compound	space group	system	measured	method	remark	result
K₂TiRuF₆	Fm3̄m, #225	-	-	OFR2	doubtful	largest spin moment on one atom 2.466 μB
BeMn₂O₃	Imm2, #44	at the lattice parameters of BeZn₂O₃	-	r2SCAN+rVV10	-	largest spin moment on one atom 4.090 μB
Mn₂YBiO₆	R3, #146	-	-	r2SCAN+rVV10	-	largest spin moment on one atom 3.820 μB
cubic MnZrF₆	-	-1% (001) biaxial strain	-	HSE06	-	largest spin moment on one atom 4.460 μB; energy relative to the unstrained cell 2.112 meV/atom; mean in-plane stress, positive in tension -1.991 GPa
CoCrO₃	R3̄, #148	-	-	r2SCAN	-	largest spin moment on one atom 2.762 μB
FeAs2O	Pmc21	-3.6% uniaxial strain along [100]	-	HSE06+D3(BJ)	-	largest spin moment on one atom 3.500 μB
FeC₂N₂SeS	Cm, #8	-	-	r2SCAN+rVV10	not the ground state	largest spin moment on one atom 3.376 μB
CuSiO₃	Pmma, #51	+3% [010] uniaxial strain, lateral dimensions fixed	-	LDA+U	not the ground state	largest spin moment on one atom 0.699 μB
NiZrF6	Fm-3m	-1.5% biaxial strain in the (001) plane	-	AM05+U	-	largest spin moment on one atom 1.851 μB
CoPtF₆	R3̄, #148	+1.6% (101̄0) biaxial strain, out-of-plane dimension fixed	-	r2SCAN+rVV10	-	largest spin moment on one atom 2.702 μB
CrSe2	Cmcm	-	-	HSE06	-	largest spin moment on one atom 2.732 μB
Sr2MnHgO2Se2	Cm	-	-	WC	-	largest spin moment on one atom 4.212 μB
CuGeF₆	P1̄, #2	-	-	PBEsol+SOC	-	largest spin moment on one atom 0.744 μB; largest orbital moment on one atom, in size 0.099 μB
VInF₃	Pm3̄m, #221	-	-	PBEsol+U	-	largest spin moment on one atom 2.461 μB
AgNi2AlO4	I-42m	-	-	rVV10	-	largest spin moment on one atom 1.511 μB
Cs₂KMoBrF₅	I4mm, #107	-	-	r2SCAN	doubtful: two programs disagree under PBEsol	largest spin moment on one atom 1.959 μB
Ca2MnTeO6	Fm-3m	-	-	PBEsol	not the ground state	largest spin moment on one atom 3.912 μB
MnAl₂S₂Se₂	P1, #1	-	-	LDA	-	largest spin moment on one atom 4.545 μB
Rb₄RuO₄	C2/m, #12	strained +3.38% in shear between [100] and [010]	-	TPSSh	-	largest spin moment on one atom 1.296 μB
AgCuF₆	R3̄, #148	-	-	TASK	-	largest spin moment on one atom 0.957 μB
CaMnF6	R-3	-1.5% uniaxial strain along [0001]	-	TM	-	largest spin moment on one atom 2.669 μB
Ni2GeO4	Fd-3m	at 16 GPa	Ni2GeO4 (spinel, Fd-3m) at ambient pressure: ordered moment = 2.2 μB (for Ni, neutron diffraction)	vdW-DF2	-	largest spin moment on one atom 1.569 μB
CrTiSi3C5	P3m1	-1% biaxial strain in the (0001) plane	-	r2SCAN+SOC	-	largest spin moment on one atom 2.163 μB; largest orbital moment on one atom, in size 0.016 μB
TiMnRhGe	F4̄3m, #216	at the lattice parameters of TiMnRhSn	-	LDA	-	largest spin moment on one atom 0.000 μB